Calculated properties

| crystal | symmetry | system | method | remark | result |
|---|---|---|---|---|---|
| amorphous Ga-Zn oxide (Ga:Zn = 5:1) | - | O atom (neighbours Ga at 1.83 Å (which has 4 O), Ga at 1.84 Å (4 O)), defect-free, quenched sample 3, 1 eV broadening, energy scale calibrated to ZnO's measured peak | r2SCAN with half a core hole | not checked against measurements; a learned potential made the glass | peak absorption cross section at the oxygen K edge (1st peak out of 3) 1.32 Mb; peak absorption cross section at the oxygen K edge (2nd peak out of 3) 1.32 Mb; O K-edge XAS peak height (absolute cross section, 3rd of 3 peaks) 0.56 Mb |
| nickel monosilicide (NiSi) | No. 62 | bound C–vacancy pair, with the vacancy on the Si site,, C uptake from CH4 with H2 evolution, at a site bordered by 5 Ni, counting the cost of creating the vacancy by moving one Si to its elemental phase | DFT (r2SCAN) | not checked against measurements | solution energy E_sol excluding zero-point energy 4.68 eV; heat of solution with zero-point correction 4.09 eV |
| wurtzite AlN | P63mc | vanadium (V, which isn't a vacancy) on Al's site, net spin 1 μB at charge +1 and 2 μB at charge 0 | DD-r2SCAN + one-dimensional multiphonon theory with HSE06 coupling | other routes probably dominate; depends on where the coupling is taken; such values missed their lab check badly, and real capture can be far faster | hole capture cross section by direct multiphonon emission at 300 K for the defect in charge state 0 9.8e-23 cm² |
| H-terminated Si(100)-(2×1) (one H per dimer atom) | - | band of the bend of CH bonded to two C (the 7th highest in wavenumber of 9 such; one mode per cell) at the reacting site after the step Si-H* + SiPh(OMe)3 → Si-SiPh(OMe)2* + MeOH, simulation cell of 1.2 nm² | rev-vdW-DF2 | not checked against measurements; the product may have lower forms | IR intensity per cell with the field normal to the surface 0.0 km/mol |
| V_O + N near the interface of a-HfO2 on a-SiO2 | - | in the amorphous HfO2, 5.5 Å away from interface 1 | DFT (r2SCAN) | one site in one model; the defect moves or rebonds away from this site; includes a wider rearrangement of the stack; an unsure charge correction; the same calculation in HSE06 missed its lab check | ε(+4/0) − E_VBM, a-HfO2 1.40 eV |
| vitreous CaMgSi2O6 | - | one H2 molecule, min.-energy site, 1 cell, d(center–nearest atom) = 2.6 Å in pristine glass, min. contact d(H···O) = 2.42 Å | PBE0-D3(BJ) on r2SCAN+rVV10 geometries | not checked against measurements; a learned potential made the glass | insertion energy (from the gas phase, negative when bound) -0.24 eV |
| monoclinic hafnium oxide | No. 14 | Lu-Sn pair (Lu(Hf)–Sn(Hf)), charge 0, spin 1/2, about C1 symmetry, nucleus: O with 3 Hf at 2.05 to 2.13 Å, 2.76 Å from the atom with the most spin | PBEsol on HSE06 geometries | the sign means little, as η is near 1 | ¹⁷O quadrupole coupling constant -0.43 MHz |
| zincite (zinc oxide) | - | Mn replacing Zn (Mn(Zn)), charge state 0, 5 unpaired spins, defect concentration 1e20 cm⁻³, isotropic average | HSE06 (partly with r2SCAN force constants) + T-matrix and Boltzmann transport | the same calculation in r2SCAN missed its lab check; leaves out scattering by the defect's spin or reorientation | lattice contribution to the thermal conductivity at 200 K 89.6 W/m·K; lattice contribution to the thermal conductivity at 400 K 36.2 W/m·K; lattice contribution to the thermal conductivity at 600 K 21.6 W/m·K |
| Ge interstitial in amorphous SiOCN with an H content of 11% | - | +2 charge state, Fermi level at the middle of the gap, averaged over supercells using the most stable site in each | DD-PBE0 on r2SCAN geometries | not checked against measurements; the glass is a bond-switching model | E_sol vs. isolated Ge atom -0.41 eV |
| single interstitial Ta atom in a-Hf41Si11N48 | - | relaxed from the largest voids, site-averaged | PBEsol on r2SCAN geometries | the same calculation in r2SCAN missed its lab check; a learned potential made the glass; other atoms move most in some hops; single hops understate the barrier to diffusion | lowest barrier for a single hop 1.55 eV; dissolution energy at the saddle point of the lowest-barrier hop, relative to bulk Ta 1.78 eV |
| amorphous SiO2 with 1.4 free OH per nm² | - | one impact of a neutral 50 eV Ar atom, incident at 30° from the normal, on a line that passes 1.65 Å from O 0.6 Å below the top and 1.90 Å from Si 1.2 Å below the top, slab at 0 K, depths below the host's highest atom, negative above it | r2SCAN molecular dynamics | one trajectory, not a mean; a learned potential made the glass | Ek(slab) after 0.8 fs 0.00 eV; Ek(slab) after 5 fs 0.00 eV; Ek(slab) after 9.2 fs 0.01 eV; Ek(slab) after 13.5 fs 0.24 eV; Ek(slab) after 17.8 fs 1.45 eV; Ek(slab) after 22.3 fs 2.62 eV |
| Nb segregated at the Σ3 (112)[1-10] symmetric tilt grain boundary in fcc Ir | - | one segregated atom for every 0.72 nm² of boundary | RPBE | the same calculation in r2SCAN missed its lab check | solute segregation energy to the lowest-energy site from a substitutional site in bulk Ir (negative if bound) 0.14 eV |